According to r2SCAN+rVV10 on rev-vdW-DF2 geometries, an ordered monolayer of the carboxylic acid C13H10O2 (R-COOH → RCOO* + H*, R = biphenyl-4-yl, H* on a surface anion) on TiO₂(101) (anatase, clean surface) (packing density 5.17 molecules/nm², 2 per supercell) (remark: this kind of calculation missed its lab check; such changes were mostly too negative; protons moved, so the layer isn't quite the equation's product) has a change in work function on coating (the step in the vacuum level, with no band bending) of -2.23 eV.
At the RPBE on r2SCAN geometries level, an added Zn atom in a-Ta₂N (starting positions at the largest voids, after relaxation, mean over sites) (remark: the same calculation in r2SCAN missed its lab check; a learned potential made the glass; the glass settled further at some sites; other atoms move most in some hops; single hops understate the barrier to diffusion) shows a barrier of the easiest single hop of 1.96 eV and a solution energy at the easiest hop's saddle (against bulk Zn) of 2.20 eV.
According to transition-state theory on CCSD(T)//PBE0-D3(BJ), the gas-phase reaction Mg(NEtMe)2 + NH3 → Mg(NH2)(NEtMe) + HNEtMe (remark: not checked against measurements; the saddle lies below the separated products; the reactants first form a complex; the barrier from the reactants' complex may be much higher) has a log10 of the rate per molecule in s⁻¹ under 100 Pa of the co-reactant (300 °C) of 6.9 and a log10 of the rate per molecule in s⁻¹ under 100 Pa of the co-reactant (400 °C) of 6.3.
At the PBEsol ΔSCF on r2SCAN+rVV10 geometries level, a C atom (in C5H3F6O2; bonded to H, O and 2 C) of reacted hexafluoroacetylacetone (enol) (turned into C5H3F6O2 (with H from the slab, on Si)) on Si(100)-(2×1) with the dangling bond of every dimer atom saturated by one H (adsorbed at an areal density of 0.85/nm²) (remark: its lab check passed, but had no case like this; other products may be lower) shows a core-level C 1s binding energy (from the vacuum level of the adsorbate-free surface, calibrated to one measured line) of 291.89 eV.
According to PBEsol on HSE06 geometries, interstitial H in α-Al2O3 [R-3c] (charge 0, spin 1/2, about S6 symmetry, nucleus: Al with 6 O at 1.85 to 1.97 Å, 5.51 Å from the atom with the most spin, mean of 6 alike) (remark: this charge is never the stable one) has a quadrupole coupling eQVzz/h of ²⁷Al of 1.88 MHz and a net spin on the atom (in its Voronoi cell) of 0.000 electrons.
At the rev-vdW-DF2 level, the surface reaction Al(acac)I(ads) → AlI(ads) + acac(ads) on the Al/Ni termination of NiAl(110) (acac: acetylacetonate) (remark: this method puts whole depositions too far uphill) shows a reaction energy (each species adsorbed separately) of 1.07 eV.
According to rev-vdW-DF2, the N(CH₃)₂ adsorbate layer on the mixed Si–Ti termination of C54 TiSi₂(131) (axis convention a < b < c) (1.11 nm² of surface per periodic cell) (remark: not checked against measurements; a forced packing, past saturation) has a mean formation energy per adsorbate (6.3 per nm², against CH4(g), NH3(g) and H2(g)) of 1.65 eV.
At the optB88-vdW//r2SCAN+rVV10 level, the reaction OH* + pyrrole → NC4H4* + H2O on non-crystalline SiO₂ with 4.1 surface OH groups per square nanometer (cell footprint 1.45 nm²) (remark: r2SCAN+rVV10 missed its lab check on barriers; an approximate top, which may be no true saddle; one patch of a glass that a learned potential made; the adsorbed and transition states count from slightly different forms of the surface; the slab has a lower form) shows an activation barrier (from the adsorbed state) of 1.73 eV.
According to PBE0-D3(BJ), the gas-phase reaction NbCl4(NMe2) → NbCl4 + NMe2 (remark: not checked against measurements) has a bond dissociation enthalpy at 298 K of 234.0 kJ/mol and a reaction entropy at 298 K and 1 bar of 186 J/(mol K).
At the LAK on r2SCAN geometries level, an H atom (neighbours Zn at 1.61 Å (which has 4 O), In at 1.98 Å (4 O); nearest O at 2.42 and 2.44 Å) with the most spin in its sphere at interstitial H (charge 0; as H on metal; nearest metals Zn at 1.6 Å, In at 2.0 Å, Zn at 2.5 Å, Zn at 2.7 Å and Ga at 3.0 Å) in amorphous InGaZnO₄ (a-InGaZnO₄) (remark: a learned potential made the glass; the structure isn't a minimum in HSE06; this form is never the stable one in HSE06) shows a net s spin on the atom (in its PAW sphere) of 0.120 electrons.
At the harmonic transition-state theory on r2SCAN+rVV10//rev-vdW-DF2 level, ligand dissociation Ru(CH₃C(CH)C(CH₂)CH₃)(CO)₃* → Ru(CO)₃* + CH₃C(CH)C(CH₂)CH₃* on the (10-15) facet of Ru (remark: the same calculation in rev-vdW-DF2 missed its lab check on barriers) shows a log10 of the forward rate constant in s⁻¹ (200 °C) of 7.8, a log10 of the forward rate constant in s⁻¹ (300 °C) of 8.7, a log10 of the forward rate constant in s⁻¹ (400 °C) of 9.3 and a log10 of the backward rate constant in s⁻¹ (300 °C, per site at unit coverages) of 6.5.
According to r2SCAN with HSE06 band edges, Feᵢ in FeSi-type ruthenium monosilicide (remark: an unsure finite-size correction; a lower state may be missing; spin-orbit coupling matters here, and is left out; less sure for a partly filled d or f shell; a charge may not be stable; this method missed its lab check) has a transition level above valence band (-1/-2) of 0.70 eV and a transition level below conduction band (-1/-2) of 0.04 eV.
At the B3LYP-D4/C-PCM level, the aqueous cleavage of the Si-O bond of Si(CH3)3-OSi(OH)3 (a cluster model of a silylated oxide or low-k film) by water (helped by H2PO4⁻) (3 extra explicit H2O, [etchant] = 1 M, direct route, no adduct) (remark: this method missed its lab check) shows a Gibbs energy rise at 25 °C (between the two points that set ωB97M-V's barrier) of 104.6 kJ/mol.
At the LDA on r2SCAN+rVV10 geometries level, substitutional Gd_Hf defect at the (100) 180° domain wall of Pca2_1 HfO₂ (wall without tetragonal-mode reversal or polar-layer shift, one q = -1 defect per 51 Å² of wall, located at (0.5, 0, 0.5) in the non-polar parent cell) (remark: not checked against measurements; the fixed cell favours places midway through a step; uncorrected for its images' field, which can attract the wall) shows a binding energy to the wall (positive if they attract) of 0.038 eV.
At the PBE0-D3(BJ)//ωB97X-D3(BJ) level, dissociative ionization of gaseous TaCl₂ into TaCl + Cl⁺ + 2 e⁻ by electron impact (remark: not checked against measurements; includes a large, rough spin-orbit shift; a ground state's spin is unsure) shows a thermochemical threshold energy at 0 K of 18.25 eV.
At the HSE06 ΔSCF on r2SCAN+rVV10 geometries level, a C atom (in C2H7Si; bonded to 3 H and Si; one of 2 alike) of reacted SiHMe3 (split into C2H7Si (on Al and N) and CH3 (on Al)) on bare AlN(10-10) surface (adsorbed at an areal density of 1.08/nm²) (remark: its lab check passed, but had no case like this; other products may be lower) shows a core-level C 1s binding energy (from the vacuum level of the adsorbate-free surface, calibrated to one measured line) of 289.18 eV.
According to B3LYP-D4/C-PCM, the third transition state in the aqueous cleavage of the Si-Ge bond of SiH2(OH)-Ge(SiH3)3 (a cluster model of SiGe) by F⁻ (3 further explicit waters, etchant at 1 mol/L, associative path; at this point: H transfer) has a Si-Ge distance (bond to the leaving group) of 4.126 Å and a magnitude of the imaginary frequency of 1365 cm-1.
At the harmonic transition-state theory on optB88-vdW//rev-vdW-DF2 level, SiF_ads → F_ads + Si_ads on the (111) surface of molybdenum (remark: the same calculation in rev-vdW-DF2 missed its lab check on barriers) shows a log10 of the forward rate constant in s⁻¹ (200 °C) of 11.0, a log10 of the forward rate constant in s⁻¹ (300 °C) of 11.2, a log10 of the forward rate constant in s⁻¹ (400 °C) of 11.4 and a log10 of the backward rate constant in s⁻¹ (300 °C, per site at unit coverages) of 7.0.
At the ωB97M-V//ωB97X-D3(BJ) level, the gas-phase dissociation SnCl2(PMe3)⁻ → SnCl(PMe3) + Cl⁻ (remark: not checked against measurements) shows a dissociation energy at 0 K of 1.23 eV.
According to r2SCAN+rVV10, the reaction Mg(HCOO)2* → Mg vacancy + Mg(HCOO)2(g) at a top Mg atom (originally bonded to 5 F) on MgF2(110) (1.58 nm² cell) (remark: not checked against measurements; a state may be metastable) has a desorption energy of the etch product of 5.50 eV.
At the rev-vdW-DF2 level, the reaction AlH* → Al* + H* on Al-terminated Al3Ta(110) (remark: this method missed its lab check) shows an activation barrier from the adsorbed reactant of 0.04 eV.
According to r²SCAN, Zn-site Sn with added H close to the a-Al₂O₃/a-InGaZn₄O₇ interface (6.8 Å from interface 1 on the amorphous InGaZn₄O₇ side) (remark: one site in one model; this method missed its lab check) has a O-H bond length (charge state +3) of 0.969 Å, a harmonic O-H stretch wavenumber (charge state +3) of 3697 cm-1, an anharmonic O-H stretch wavenumber (charge state +3) of 3519 cm-1, a harmonic O-D stretch wavenumber (charge state +3) of 2692 cm-1 and an anharmonic O-D stretch wavenumber (charge state +3) of 2596 cm-1.
At the GGA-PBEsol level, the Σ9 (114)[1-10] symmetric tilt grain boundary in L12 Al3Sc (remark: not checked against measurements) shows a work of separation of 2.40 J/m².
According to ωB97M-V/C-PCM//B3LYP-D4, Si–O bond scission in Si(CH₃)₃-OSiH₃, a molecular model of low-k organosilicate glass, via acidic hydrolysis with H₃O⁺ in water (3 extra explicit H2O, [etchant] = 1 M, direct route, no adduct) (remark: this method missed its lab check; probably too high, as the hydronium must stay beside the bond) has a Gibbs energy of the reactant complex relative to the separated reactants (25 °C) of 40.2 kJ/mol, a Gibbs energy of the transition state relative to the separated reactants (Si-O forms, Si-O breaks and 2 H transfers, 25 °C) of 98.4 kJ/mol and a Gibbs energy of the product complex relative to the separated reactants (25 °C) of 53.9 kJ/mol.